GeSiN2O (Cm), +1.5% biaxial strain in the (001) plane | PBEsol on HSE06 bands+SOC | orientation-averaged electron mobility at 300 K 209.1 cm2/V·s | directionally averaged electron mobility in the plane of the applied strain at T = 300 K 202.0 cm2/V·s | cross-plane electron mobility (normal to the strained plane, 300 K) 223.2 cm2/V·s
CsCo2P2 (I4/mmm, tetragonal) | HSE06 | D(E) averaged from about 0.2 eV below to about 0.2 eV above EF 0.189 states/eV per atom
ZrTi2S5Se (Cm) | r²SCAN+rVV10 | average Ti-site bond length (6 nearest neighbors) 2.449 Å
Li2InGaSe4 (I-42m, tetragonal) | rMS-RPBEl | effective mass of electrons 0.19 m₀
Rb2TeS2 (Cmc2_1, orthorhombic) | LDA | computed minimum vertical band gap 1.031 eV
paramontroseite VO2 (Pnma), +1% biaxial strain in the (001) plane | MACE-MPA-0 (machine-learned potential) (remark: doubtful: it relaxed to a cell whose proportions differ from the given one's by over 8%) | E_strained − E_unstrained 2.047 meV per atom | mean in-plane stress (negative in compression) 2.861 GPa
SrAuIn2Ge (I4mm, tetragonal) | rev-vdW-DF2 | formation energy from the elements -0.5 eV/atom
Y2CN2O2 (P6_3/mmc, hexagonal), [0001] axis strained uniaxially by +0.75% | PET-OMat-S (machine-learned potential) | E_strained − E_unstrained 0.432 meV per atom | uniaxial stress (tension positive) 1.332 GPa
HfIr (P4/mmm, tetragonal), lattice parameters set to NbIr values | r²SCAN | lowest optical-branch frequency at the BZ center (negative for an imaginary mode) 129.3 cm⁻¹
ordered GaTe0.5Se0.5 (R-3m, rhombohedral) | PBEsol (remark: doubtful: the differences between the cells may be largely numerical noise or rounding) | direction-averaged Drude plasma frequency 7.439 eV | direction-averaged ρλ 10.04 10⁻¹⁶ Ω m²
V4ZnAlN2 (P-6m2, hexagonal) | PBEsol | bulk modulus B 187 GPa
CsCl-type CoSi (Pm-3m, cubic), [001] axis strained uniaxially by +0.5% | MS0 | total magnetic moment per atom 0.5 μB/atom